Calculated properties

PBEsol ΔSCF on r2SCAN geometries gives the S_O-Cuᵢ complex in monoclinic HfO₂ (P2₁/c, No. 14) (charge +1, on the O site with 3 Hf at 2.04 to 2.14 Å, atom: Cu with 4 O at 1.99 to 2.56 Å, 1 S at 2.20 Å and 3 Hf at 2.60 to 2.78 Å, part of the defect) (remark: such values missed their lab check, which had only other elements) a Cu 2p binding energy minus that of copper substituting for hafnium in charge state -3 of 3.17 eV.